With AM05, we obtain for tetragonal HfSiTi(101) (P4/nmm) (9.9 Å film) a density of states within about 0.2 eV of the Fermi energy of 1.182 states/eV per atom.
With r2SCAN, we obtain for Pd8CuIn2 (C2/m) a cell parameter a of 13.96 angstrom, a lattice parameter b of 4.097 angstrom, a unit cell dimension c of 6.246 angstrom, a density of 11.14 g/cc, an average nearest-neighbor distance ⟨d_NN⟩ of 2.673 angstrom and a ∠(a, c) of the conventional cell of 107.2 °.